Calculated properties

Formula  Space group  Case  observed  Method  Remark  Result
tetragonal tantalum telluride (TaTe4)  P4/mcc, no. 124  biaxially strained by -2.4% in the (001) plane  -  PET-MAD-S 1.6 (machine-learned potential)  without LO-TO splitting  highest-frequency Γ mode without LO–TO splitting 168 cm⁻¹
tetragonal SrSnO3  -  -  SrSnO3 (Pnma): optical gap 3.88 eV (298 K, direct allowed, undoped sample, UV-visible absorption)  HSE06  -  calculated bandgap 3.08 eV
monoclinic Zn8S2Se3Te3  Pm, no. 6  -4.5% (001) biaxial strain, out-of-plane dimension fixed  -  GLLB-SC  -  calculated smallest valence-to-conduction band gap at the same k-point 0.989 eV
beta′-MgAg  -  -  density 6.042 g/cm³ (single crystal, 298 K), a = 3.31 Å (CsCl type, 298 K)  r2SCAN  -  crystal density 6.119 g/cm^3; mean distance to the closest neighbouring atom 2.856 Å; lattice constant a 3.298 Å; avg. NN distance at the Ag site (8 neighbors) 2.856 Å